ZrTi3Rh2 (space group P4mm); r²SCAN; DOS at the Fermi level 0.51 per eV per atom
VRu6Ga5 (space group Immm, no. 71); r²SCAN; vanadium electric field gradient (Vzz) 0.19 ×10²¹ V/m²; electric field gradient asymmetry η at the vanadium nucleus 0.12; absolute value of the nuclear quadrupole coupling constant of vanadium 0.233 MHz; highest V NQR frequency 0.050 MHz